- clean Ru(0001), band of the antisymmetric C-H stretch of CH3 bonded to N (2 modes per cell) at the reacting site before the step NMe2* → MeN=CH2* + H* (earlier: NMe2 is adsorbed alone), lateral cell size 1.0 nm²: rev-vdW-DF2 (remark: not checked against measurements) infrared intensity (per cell, field normal to the surface) 0.0 km/mol
- pristine Si(001)(2×1), band of the symmetric B-H stretch of BH2 bonded to Si and Sn (one mode per cell) at the reacting site after the step BH3(g) → BH2* + H* (at the two atoms of one dimer (bare Si and bare Sn)), lateral cell size 2.4 nm²: rev-vdW-DF2 (remark: not checked against measurements; the product may have lower forms) infrared intensity (per cell, field normal to the surface) 17 km/mol
- amorphous InGaZnO4 with 6.9 OH per nm², band of the Ga-O stretch of OH bonded to Ga (mixed with the Al-C stretch of CH3 bonded to Al; the higher in wavenumber of 2 such; 2 modes per cell) at the reacting site after the step O-H* + O-AlMe2* → (O)2AlMe* + CH4 (earlier: AlMe3 monomer binds at O-H and loses Me as CH4), 1.2 nm² cell: r2SCAN+rVV10 (remark: not checked against measurements; one small patch, and a learned potential made the glass; noisy force constants; the product may have lower forms) infrared intensity (per cell, field normal to the surface) 34 km/mol
- clean Al(111), band of the skeletal bend at C bonded to O and Ru (mixed with the skeletal bend at Ru bonded to three Al and six C; the 3rd highest in wavenumber of 3 such; one mode per cell) at the reacting site after the step Ru(dmbd)(CO)3 → Ru(dmbd)(CO)2* + CO* (dmbd = 2,3-dimethylbutadiene), lateral cell size 1.1 nm²: rev-vdW-DF2 (remark: not checked against measurements; the product may have lower forms) infrared intensity (per cell, field normal to the surface) 0.0 km/mol
- clean Ir(111), band of the symmetric Ir-Si stretch of Si bonded to two C and two Ir (mixed with the skeletal bend at Si bonded to two C and two Ir; one mode per cell) at the reacting site after the step SiMe3* → SiMe2* + Me* (earlier: SiMe3(NMe2) dissociates at its bond to NMe2), lateral cell size 1.0 nm²: rev-vdW-DF2 (remark: not checked against measurements; the product may have lower forms) infrared intensity (per cell, field normal to the surface) 3.0 km/mol
- adsorbate-free (-111) face of monoclinic-phase HfO2, band of the rock of CH3 bonded to N (mixed with the antisymmetric N-C stretch of CH3 bonded to N; the lower in wavenumber of 2 such; 3 modes per cell) at the reacting site after the step SiMe3(NMe2) → SiMe3* + NMe2*, lateral cell size 1.3 nm²: DFT (PBEsol) (remark: not checked against measurements; the product may have lower forms) infrared intensity (per cell, field normal to the surface) 3.0 km/mol
- α-cristobalite SiO2(101) with 4.9 single silanols per nm², band of the umbrella of CH3 bonded to Si (2 modes per cell) at the reacting site after the step O-H* + SiMe3(NC4H8) → O-SiMe2(NC4H8)* + CH4, 1.6 nm² cell: DFT (PBEsol) (remark: not checked against measurements; the product may have lower forms; rough, from few k-points) infrared intensity (per cell, summed over both in-plane directions) 69 km/mol
- hydroxylated w-ZnO(0001) with a bridging OH density of 5.6 nm⁻², band of the bend of OH bonded to three Zn (the lower in wavenumber of 2 such; one mode per cell) at the reacting site before the step O-H* + HfCl4 → O-HfCl3* + HCl, lateral cell size 1.1 nm²: r2SCAN+rVV10 (remark: not checked against measurements; the slab has an unscreened polarization field; less sure, as it couples to atoms that were held) infrared intensity (per cell, field normal to the surface) 0.0 km/mol
- clean Mo(110), band of the umbrella of CH3 bonded to three Mo (mixed with the antisymmetric deformation of CH3 bonded to three Mo; one mode per cell) at the reacting site before the step Me* → CH2* + H* (earlier: Me is adsorbed alone), lateral cell size 1.1 nm²: DFT (PBEsol) (remark: not checked against measurements) infrared intensity (per cell, field normal to the surface) 6.1 km/mol
- β-Si3N4(0001) with 6.0 NH2 and 6.0 NH per nm², band of the Si-N stretch of NH2 bonded to Si (the lower in wavenumber of 2 such; one mode per cell) at the reacting site after the step N-HfCl(NH2)2* + NH3 → N-Hf(NH2)3* + HCl (earlier: HfCl4 binds at N-H and loses Cl as HCl, then NH3 replaces the grafted group's Cl with NH2, releasing HCl (twice)), 1.5 nm² cell: rev-vdW-DF2 (remark: not checked against measurements; the product may have lower forms; less sure, as it couples to atoms that were held) infrared intensity (per cell, field normal to the surface) 7.6 km/mol
- (110) face of zinc-blende ZnS covered with one H2S per outermost zinc atom, with one in three molecules dissociated into SH and H, band of the wag of SH2 bonded to Zn (the lower in wavenumber of 2 such; 2 modes per cell) at the reacting site before the step S-H* + SiMe3(NMe2) → S-SiMe3* + HNMe2, lateral cell size 1.2 nm²: rev-vdW-DF2 (remark: not checked against measurements) infrared intensity (per cell, field normal to the surface) 1.9 km/mol
- hydroxylated (0001) surface of hexagonal La2O3 with 10.0 OH groups per square nanometer, band of the bend of OH bonded to Hf and two La (the lower in wavenumber of 2 such; one mode per cell) at the reacting site after the step O-H* + O-HfCl3* → (O)2HfCl2* + HCl (earlier: HfCl4 binds at O-H and loses Cl as HCl), lateral cell size 1.2 nm²: rev-vdW-DF2 (remark: not checked against measurements; one of several forms of this termination; the product may have lower forms) infrared intensity (per cell, field normal to the surface) 0.5 km/mol
- clean Cu(111), band of the rock of CH3 bonded to Si (mixed with the antisymmetric Si-C stretch of CH3 bonded to Si; the 2nd highest in wavenumber of 3 such; 2 modes per cell) at the reacting site after the step SiMe3(NMe2) → SiMe3* + NMe2*, lateral cell size 0.9 nm²: rev-vdW-DF2 (remark: not checked against measurements; the product may have lower forms) infrared intensity (per cell, field normal to the surface) 0.2 km/mol
- adsorbate-free GaAs(110), band of the rock of CH3 bonded to N (the lower in wavenumber of 2 such; 3 modes per cell) at the reacting site after the step SiMe3(NMe2) → SiMe3* + NMe2*, lateral cell size 1.4 nm²: rev-vdW-DF2 (remark: not checked against measurements; the product may have lower forms) infrared intensity (per cell, field normal to the surface) 1.3 km/mol
- hydroxylated α-Al2O3(0001) with a bridging OH density of 15.3 nm⁻², band of the C-H stretch of CH2 bonded to two C (the lower in wavenumber of 2 such; one mode per cell) at the reacting site after the step Ru(chd)(CO)3 → Ru(chd)(CO)2* + CO (chd = 1,3-cyclohexadiene), lateral cell size 1.4 nm²: r2SCAN+rVV10 (remark: not checked against measurements; the product may have lower forms) infrared intensity (per cell, field normal to the surface) 3.2 km/mol
- clean Co(0001), band of the bend of CH bonded to two C and two Co (mixed with the bend of NH bonded to C and two Co; bend of CH bonded to two C; the higher in wavenumber of 2 such; one mode per cell) at the reacting site after the step aniline → NHPh* + H* (aniline dissociates at a bond to H), lateral cell size 0.8 nm²: DFT (PBEsol) (remark: not checked against measurements; the product may have lower forms) infrared intensity (per cell, field normal to the surface) 0.1 km/mol
- pristine Ge(001)(2×1), band of the Ge-Si stretch of SiH2 bonded to Ge and Si (one mode per cell) at the reacting site after the step Si2H6(g) → Si2H5* + H* (at neighbouring atoms of two dimers in one row (bare Ge and bare Ge)), lateral cell size 2.6 nm²: r2SCAN+rVV10 (remark: not checked against measurements; the product may have lower forms) infrared intensity (per cell, field normal to the surface) 0.2 km/mol
- AlN(10-10), with one NH2 on each top Al and one H on each top N, band of the rock of NH2 bonded to Al (the lower in wavenumber of 2 such; 2 modes per cell) at the reacting site after the step N-H* + HfCl4 → N-HfCl3* + HCl, 0.9 nm² cell: HSE06-D3(BJ) (remark: not checked against measurements; this method's intensities are noisy here, and weak ones by twofold or more; the product may have lower forms; less sure, as it couples to atoms that were held) infrared intensity (per cell, field normal to the surface) 0.9 km/mol
- adsorbate-free GaN(10-10), band of the antisymmetric deformation of CH3 bonded to N (mixed with the umbrella of CH3 bonded to N; the lower in wavenumber of 2 such; 2 modes per cell) at the reacting site after the step SiMe3(NMe2) → SiMe3* + NMe2*, lateral cell size 1.0 nm²: DFT (PBEsol) (remark: not checked against measurements; the product may have lower forms) infrared intensity (per cell, field normal to the surface) 3.9 km/mol